{"compound": "baddeleyite-type NOTa", "system": "(001) facet, 5.1 Å thick film", "method": "vdW-DF-cx", "VBM depth below vacuum [eV]": 6.8}
{"compound": "Cd₈SSeTe₆", "space_group": "#216", "method": "DFT (PBEsol)", "D_calc [g/cm3]": 5.732, "mean nearest-neighbour distance [Å]": 2.687, "cell parameter a [Å]": 12.72, "mean nearest-neighbour (NN) distance of selenium for a coordination number of 4 [Å]": 2.664, "mean nearest-neighbour (NN) distance of sulfur for a coordination number of 4 [Å]": 2.583}
{"compound": "GeSb₂Se₂Te₂", "space_group": "#160", "system": "free-standing 2D crystal, 1 layer thick", "method": "TPSS", "remark": "doubtful", "VBM depth below vacuum [eV]": 4.6}
{"compound": "rock-salt sodium fluoride", "system": "(001) facet, 6.8 Å thick film", "method": "r2SCAN+D3(BJ)", "remark": "doubtful: it includes the strain energy of another functional's geometry", "surface energy γ [J m-2]": 0.5}
{"compound": "Ag₅CuSn₂", "space_group": "#6", "system": "Sb-for-Sn substitution (site 2 of 2), 1 of 8 replaced", "method": "rev-vdW-DF2", "electronic density of states near the Fermi level (within about 0.4 eV) [states/eV per atom]": 0.267}
{"compound": "CSiSnTa", "space_group": "#25", "system": "neutral Ta vacancy, supercell size: 32 atoms", "method": "DFT (PBE)", "electronic density of states near the Fermi level (within about 0.4 eV) [states/eV per atom]": 0.509}
{"compound": "BrCl₂ISr₂", "space_group": "#160", "system": "(11-20) facet, 7.2 Å thick film", "method": "DFT (PBE)", "surface energy γ [J m-2]": 0.3}
{"compound": "TiTaAl6", "space_group": "Cmmm", "system": "neutral Al-on-Ti antisite, 32-atom cell, from the pure elements", "method": "DFT (PBEsol)", "E_f [eV]": 2.6}
{"compound": "AlGaInSb₃", "space_group": "#156", "method": "PET-OMat-S (machine-learned potential)", "atomic volume [A^3/atom]": 32}
{"compound": "S₃SeZn₄", "space_group": "#156", "system": "neutral S vacancy (site 2 of 3), relative to the pure elements, supercell of 32 atoms", "method": "MACE-MPA-0 (machine-learned potential)", "E_f [eV]": 3.8}
{"compound": "HfN₂Zr", "space_group": "#59", "system": "(001) facet, 16.5 Å thick film", "method": "DFT (PBE)", "mean nearest-neighbour distance [Å]": 2.259, "slab thickness d between the centres of the outermost atoms [Å]": 15.15, "closest atom–atom distance [Å]": 2.211}
{"compound": "Mg₃O₅Zn₂", "space_group": "#139", "system": "neutral Zn on the Mg site (site 2 of 2), relative to the pure elements, supercell of 50 atoms", "method": "rVV10", "remark": "doubtful: it includes the strain energy of another functional's geometry", "E_f [eV]": 3.0}
{"compound": "CsLaS2", "space_group": "R-3m", "system": "P substituting for S, 1 in 14", "method": "DFT (PBE)", "cell parameter a [Å]": 4.369, "unit-cell edge length c [Å]": 24.16, "average distance from the dopant site to its 3 nearest neighbors [Å]": 2.996, "volumetric strain based on volume per atom [%]": 0.641}
{"compound": "Y3ScSi6N8O6", "space_group": "Cm", "method": "DFT (PBEsol)", "calculated E_g [eV]": 2.6}
{"compound": "Se₆Sn₂Zr", "space_group": "#12", "system": "free-standing 2D crystal, 2-layer", "method": "PBE+D3(BJ)", "conduction band minimum below the vacuum level [eV]": 5.6}
{"compound": "dreyerite (bismuth orthovanadate)", "system": "(110) facet, 5.2 Å thick film", "method": "DFT (PBEsol)", "surface energy γ [J m-2]": 0.5}
{"compound": "La₃Sn", "space_group": "#221", "system": "(111) facet, 11.7 Å thick film", "method": "DFT (PBE)", "surface energy γ [J m-2]": 0.8}
{"compound": "silicon monophosphide (SiP)", "system": "As-for-P substitution (site 3 of 3) in a sheet, 1 of 18 replaced", "method": "DFT-LDA", "remark": "doubtful: it includes the strain energy of another functional's geometry", "substitution energy [eV]": 0.2}
{"compound": "Mo₄SSe₃Te₄", "system": "free-standing 2D crystal", "method": "HSE06 hybrid DFT", "remark": "doubtful", "conduction band minimum below the vacuum level [eV]": 3.4}
{"compound": "Mo3B2", "space_group": "P4/mbm", "system": "Ga substituting for B, 1 in 12", "method": "r2SCAN meta-GGA", "electronic density of states near the Fermi level (within about 0.4 eV) [states/eV per atom]": 0.503}
{"compound": "CIY", "space_group": "#12", "system": "free-standing 2D crystal, 2-layer", "method": "DFT (PBEsol)", "electron work function [eV]": 4.4}
{"compound": "titanium(IV) sulfide (TiS₂)", "space_group": "#194", "system": "free-standing 2D crystal, 2-layer", "method": "DFT-LDA", "conduction band minimum below the vacuum level [eV]": 6.3}
{"compound": "InN₄Sc₂Y", "space_group": "#119", "system": "(100) facet, 9.3 Å thick film", "method": "DFT (PBE)", "remark": "doubtful: it includes the strain energy of another functional's geometry", "surface energy γ [J m-2]": 0.8}
{"compound": "cadmium germanium diphosphide (CdGeP₂)", "space_group": "#160", "system": "(11-20) facet, 8.0 Å thick film", "method": "DFT-LDA", "VBM depth below vacuum [eV]": 5.2}
{"compound": "θ-CuGa2", "space_group": "P4/mmm", "system": "Pb substituting for Ga, 1 in 16", "method": "DFT (PBEsol)", "electronic density of states near the Fermi level (within about 0.4 eV) [states/eV per atom]": 0.279}
{"compound": "Cd2ZnS2Se", "space_group": "P3m1", "system": "(11-20) surface, 8.3 Å film", "method": "HSE06@PBE", "calculated direct band gap [eV]": 2.570}
{"compound": "NiPtRu₂", "space_group": "#99", "system": "(110) facet, 7.6 Å thick film", "method": "r2SCAN meta-GGA", "calculated E_g [eV]": 0.0}
{"compound": "S₄TaW", "system": "La-for-Ta substitution in a sheet, 1 of 6 replaced", "method": "r2SCAN meta-GGA", "electron work function [eV]": 6.0}
{"compound": "WTe2", "system": "neutral Te vacancy in a sheet, 36-atom cell", "method": "DFT-LDA", "remark": "doubtful", "conduction band minimum below the vacuum level [eV]": 3.9}
{"compound": "Ge₃N₈Si₃", "space_group": "#44", "system": "neutral N self-interstitial, relative to the pure elements, supercell of 28 atoms", "method": "PET-OMat-S (machine-learned potential)", "E_f [eV]": 4.4}
{"compound": "Mo₃PtSe₆Te₂", "space_group": "#6", "method": "rVV10", "mean nearest-neighbour (NN) distance of tellurium for a coordination number of 3 [Å]": 2.808, "mean nearest-neighbour (NN) distance of selenium for a coordination number of 3 [Å]": 2.587}
{"compound": "alpha-moly disilicide", "system": "(110) facet, 13.5 Å thick film", "method": "vdW-DF-C09", "electron work function [eV]": 4.2, "lab value": "MoSi2 (I4/mmm): work function 4.5 eV"}